Simulation summary

When the product complex of the gas-phase ligand exchange NbBr5 + Al(CH3)3 → Nb(CH3)Br4 + Al(CH3)2Br (singlet) is calculated with PW6B95-D3(BJ)//ωB97X-D3(BJ) (remark: not checked against measurements), the 298 K enthalpy referenced to the isolated reactants is -119.2 kJ mol⁻¹.
When an intermediate of the gas-phase ligand exchange Mo(N(CH3)2)4 + SiH2Cl2 → Mo(N(CH3)2)3Cl + SiH2ClN(CH3)2 (singlet, with both the old and the new bonds, off the path) is calculated with r2SCAN-D4//ωB97X-D3(BJ) (remark: not checked against measurements), the 298 K enthalpy referenced to the isolated reactants is -17.4 kJ mol⁻¹.
When the product complex of the gas-phase ligand exchange Al(CH3CH(CH3)O)(CH3)2 + SiH2Cl2 → Al(CH3CH(CH3)O)(CH3)Cl + SiH2ClCH3 (singlet spin state) is calculated with ωB97M-V//ωB97X-D3(BJ) (remark: not checked against measurements), the 298 K enthalpy referenced to the isolated reactants is -122.6 kJ mol⁻¹.
When the pre-reaction complex of the gas-phase ligand exchange CuCl + AlH(CH₃)₂ → CuH + Al(CH₃)₂Cl (singlet spin state) is calculated with r2SCAN-D4//ωB97X-D3(BJ) (remark: not checked against measurements), the 298 K enthalpy referenced to the isolated reactants is -170.1 kJ mol⁻¹.
When the initial complex formed between SiHCl₃ and SiH₂ in the gas phase en route to the insertion product SiH₂ClSiHCl₂ (singlet spin state) is calculated with PW6B95-D3(BJ)//ωB97X-D3(BJ) (remark: not checked against measurements), the 298 K enthalpy referenced to the isolated reactants is -36.4 kJ mol⁻¹.
When the BCl₃···(CH₃)₂NNH₂ precursor complex on the gas-phase protolysis pathway to BCl₂NHN(CH₃)₂ + HCl (singlet spin state) is calculated with PW6B95-D3(BJ)//ωB97X-D3(BJ) (remark: not checked against measurements), the 298 K enthalpy referenced to the isolated reactants is -109.0 kJ mol⁻¹.
We ran PBE0-D3(BJ)//ωB97X-D3(BJ) on the reactant-side complex along the gas-phase abstraction path from MoO₂F₂ + CH₃ to MoO₂F + CH₃F (in the doublet electronic state) (remark: not checked against measurements) and found that its 298 K enthalpy referenced to the isolated reactants is -9.3 kJ mol⁻¹.
We ran PW6B95-D3(BJ)//ωB97X-D3(BJ) on the reactant complex of the gas-phase protolysis NiCp2 + N2H4 → Ni(NH2NH)Cp + CpH (triplet state) (remark: not checked against measurements) and found that its 298 K enthalpy referenced to the isolated reactants is -11.6 kJ mol⁻¹.
We ran ωB97M-V//ωB97X-D3(BJ) on a gas-phase ligand-exchange intermediate (reactants BCl₃ + AlI₃, products BCl₂I + AlClI₂) (total spin 0, having both the existing and the new bonds) (remark: not checked against measurements) and found that its 298 K enthalpy referenced to the isolated reactants is -12.5 kJ mol⁻¹.
We ran PBE0-D3(BJ)//ωB97X-D3(BJ) on the gas-phase adduct of RhCl(CO) with NH₃ preceding oxidative addition to form RhH(NH₂)Cl(CO) (triplet state) (remark: not checked against measurements) and found that its 298 K enthalpy referenced to the isolated reactants is -88.4 kJ mol⁻¹.
We ran PW6B95-D3(BJ)//ωB97X-D3(BJ) on the TaF₅···CH₃OH precursor complex on the gas-phase protolysis pathway to Ta(CH₃O)F₄ + HF (singlet spin state) (remark: not checked against measurements) and found that its 298 K enthalpy referenced to the isolated reactants is -101.7 kJ mol⁻¹.
When the RhCl(CO)₂···HI precursor complex on the gas-phase protolysis pathway to RhI(CO)₂ + HCl (singlet spin state) is calculated with PBE0-D3(BJ)//ωB97X-D3(BJ) (remark: not checked against measurements), the 298 K enthalpy referenced to the isolated reactants is -77.3 kJ mol⁻¹.
We ran r2SCAN-D4//ωB97X-D3(BJ) on the reactant complex of the gas-phase reaction HN(CH3)2 + cyclo[OSiH2OSiH2OSiH2OSiH2] → CH3N(CH3)SiH2OSiH2OSiH2OSiH2OH (singlet; second reactant: a molecular model of a siloxane ring of four Si; surface modeled: silica) (remark: not checked against measurements) and found that its 298 K enthalpy referenced to the isolated reactants is -31.3 kJ mol⁻¹.
We ran PW6B95-D3(BJ)//ωB97X-D3(BJ) on a gas-phase ligand-exchange intermediate (reactants MoCl₅ + BH₃, products MoHCl₄ + BH₂Cl) (doublet, with both the old and the new bonds) (remark: not checked against measurements) and found that its 298 K enthalpy referenced to the isolated reactants is -91.2 kJ mol⁻¹.
When the gas-phase adduct of MoI₄ with NH₃ preceding oxidative addition to form MoH(NH₂)I₄ (triplet state) is calculated with r2SCAN-D4//ωB97X-D3(BJ) (remark: not checked against measurements), the 298 K enthalpy referenced to the isolated reactants is -83.8 kJ mol⁻¹.
We ran r2SCAN-D4//ωB97X-D3(BJ) on an intermediate of the gas-phase ligand exchange Cu(acac)2 + AlH(CH3)2 → CuH(acac) + Al(acac)(CH3)2 (doublet, with both the old and the new bonds; acac: acetylacetonate) (remark: not checked against measurements) and found that its 298 K enthalpy referenced to the isolated reactants is -130.4 kJ mol⁻¹.
When the initial complex formed between RuOF₄ and SiH₂ in the gas phase en route to the insertion product RuO(SiH₂F)F₃ (singlet spin state) is calculated with ωB97M-V//ωB97X-D3(BJ) (remark: not checked against measurements; spin-contaminated), the 298 K enthalpy referenced to the isolated reactants is -293.5 kJ mol⁻¹.
When the pre-reaction complex of the gas-phase ligand exchange AlH(CH₃)₂ + SiH₂Cl₂ → Al(CH₃)₂Cl + SiH₃Cl (singlet spin state) is calculated with PBE0-D3(BJ)//ωB97X-D3(BJ) (remark: not checked against measurements), the 298 K enthalpy referenced to the isolated reactants is -36.4 kJ mol⁻¹.
When the reactant complex of the gas-phase reaction Ru(tmm)(CO)2 + Si(CH3)(OSiH3)3 → Ru(Si(OSiH3)3)(CH3)(tmm)(CO)2 (singlet; second reactant: a molecular model of a methyl; surface modeled: a low-k organosilicate; tmm: trimethylenemethane) is calculated with PW6B95-D3(BJ)//ωB97X-D3(BJ) (remark: not checked against measurements), the 298 K enthalpy referenced to the isolated reactants is -123.6 kJ mol⁻¹.
We ran ωB97M-V//ωB97X-D3(BJ) on the post-reaction complex for the gas-phase silyl transfer InCl₃ + SiH₄ → In(SiH₃)Cl₂ + HCl (singlet spin state) (remark: not checked against measurements) and found that its 298 K enthalpy referenced to the isolated reactants is 25.5 kJ mol⁻¹.
When the product complex (PC) for the ligand exchange InCl₃(g) + Si₂H₆(g) → InHCl₂(g) + SiH₃SiH₂Cl(g) (singlet spin state) is calculated with ωB97M-V//ωB97X-D3(BJ) (remark: not checked against measurements), the 298 K enthalpy referenced to the isolated reactants is -42.9 kJ mol⁻¹.
We ran PBE0-D3(BJ)//ωB97X-D3(BJ) on the product complex (PC) for the ligand exchange IrF₆(g) + Al(CH₃)₃(g) → Ir(CH₃)F₅(g) + Al(CH₃)₂F(g) (spin multiplicity 4) (remark: not checked against measurements; strong spin-orbit coupling is left out) and found that its 298 K enthalpy referenced to the isolated reactants is -470.3 kJ mol⁻¹.
We ran PBE0-D3(BJ)//ωB97X-D3(BJ) on the product complex (PC) for the ligand exchange GaF₃(g) + SiH₂Cl₂(g) → GaHF₂(g) + SiHCl₂F(g) (singlet spin state) (remark: not checked against measurements) and found that its 298 K enthalpy referenced to the isolated reactants is -121.3 kJ mol⁻¹.
We ran ωB97M-V//ωB97X-D3(BJ) on the gas-phase adduct of Co(CO)₂(NO) with H₂O preceding oxidative addition to form CoH(OH)(CO)₂(NO) (singlet spin state) (remark: not checked against measurements; spin-contaminated) and found that its 298 K enthalpy referenced to the isolated reactants is -52.3 kJ mol⁻¹.
When the reactant complex of the gas-phase oxidative addition Mo(CH2CHCH2)Cp(CO) + Si2H6 → Mo(CH2CHCH2)(SiH3)2Cp(CO) (singlet spin state) is calculated with PW6B95-D3(BJ)//ωB97X-D3(BJ) (remark: not checked against measurements), the 298 K enthalpy referenced to the isolated reactants is -125.8 kJ mol⁻¹.
We ran ωB97M-V//ωB97X-D3(BJ) on the product complex of the gas-phase silylation CoCp2 + SiH4 → Co(SiH3)Cp + CpH (doublet) (remark: not checked against measurements) and found that its 298 K enthalpy referenced to the isolated reactants is 55.0 kJ mol⁻¹.
When the reactant complex of the gas-phase abstraction CuCl + SiCl3 → Cu + SiCl4 (in the doublet electronic state) is calculated with ωB97M-V//ωB97X-D3(BJ) (remark: not checked against measurements), the 298 K enthalpy referenced to the isolated reactants is -119.0 kJ mol⁻¹.
When an intermediate of the gas-phase silylation Rh(C2H4)2Cp + SiH4 → Rh(C2H4)2(SiH3) + CpH (2S+1 = 1, sole reacting bonds present: Rh–C (reactant side), Rh–Si (product side)) is calculated with r2SCAN-D4//ωB97X-D3(BJ) (remark: not checked against measurements), the 298 K enthalpy referenced to the isolated reactants is 67.8 kJ mol⁻¹.
We ran PW6B95-D3(BJ)//ωB97X-D3(BJ) on the product complex of the gas-phase protolysis Ti(N(CH3)2)4 + HCl → Ti(N(CH3)2)3Cl + HN(CH3)2 (singlet spin state) (remark: not checked against measurements) and found that its 298 K enthalpy referenced to the isolated reactants is -141.1 kJ mol⁻¹.
We ran PBE0-D3(BJ)//ωB97X-D3(BJ) on the reactant complex of the gas-phase ligand exchange WH2Cp2 + Zn(C2H5)2 → WH(C2H5)Cp2 + ZnH(C2H5) (singlet spin state) (remark: not checked against measurements) and found that its 298 K enthalpy referenced to the isolated reactants is -44.0 kJ mol⁻¹.
We ran r2SCAN-D4//ωB97X-D3(BJ) on the reactant complex of the gas-phase oxidative addition Ru(dmbd)(CO)2 + HI → RuH(dmbd)I(CO)2 (singlet; dmbd: 2,3-dimethylbutadiene) (remark: not checked against measurements) and found that its 298 K enthalpy referenced to the isolated reactants is -61.9 kJ mol⁻¹.
When an intermediate of the gas-phase ligand exchange Al(CH3)2Cl + AlCl3 → Al(CH3)Cl2 + Al(CH3)Cl2 (total spin 0, having both the existing and the new bonds) is calculated with r2SCAN-D4//ωB97X-D3(BJ) (remark: not checked against measurements), the 298 K enthalpy referenced to the isolated reactants is -111.7 kJ mol⁻¹.